Simulation summary

Calculations on the decomposition of chemisorbed or physisorbed Ti(NH)Br2 to surface-bound Ti(NH)Br and Br on N/Ti-terminated TiN(100) with optB88-vdW//rev-vdW-DF2 (remark: the same calculation in rev-vdW-DF2 missed its lab check) yield an activation barrier relative to the adsorbed reactant of 1.00 eV.